Calculated properties

[PW91] BaSrCa2F8 [P2/m] (remark: doubtful: it includes the strain energy of another functional's geometry): energy of mixing ΔE_mix (reference states: BaCaF4 and SrCaF4, both in space group R-3m) = 4.676 meV per atom